DD-PBE0 on HSE06 geometries predicts that Sr on Zr's site next to Ta on Zr's site in monoclinic ZrO2 (P21/c) (charge -2, spin 1/2, about C1 symmetry, nucleus: O with 1 Ta at 2.04 Å and 2 Zr at 2.09 to 2.15 Å, 2.04 Å from the atom with the most spin) has a ¹⁷O A_iso of 3.66 MHz, a ¹⁷O anisotropic hfi parameter (A∥ − a)/2 of -2.81 MHz, a ¹⁷O quadrupolar coupling constant CQ of -1.73 MHz and a spin-up minus spin-down electron count in the atom's Voronoi cell of 0.034 electrons.